{"compound": "Nb3SbTe3", "space_group": "P63/m", "method": "r²SCAN+rVV10", "density ρ [g cm⁻³]": 7.25, "signed distance to the hull of all other phases (positive above) [meV atom⁻¹]": 8, "cohesion energy [eV atom⁻¹]": 4.88, "total DOS at the Fermi energy [per eV per atom]": 0.32}
{"compound": "Sr2Fe4Cr2O11", "space_group": "No. 5", "method": "r²SCAN+U", "density ρ [g cm⁻³]": 4.45, "signed distance to the hull of all other phases (positive above) [meV atom⁻¹]": 31}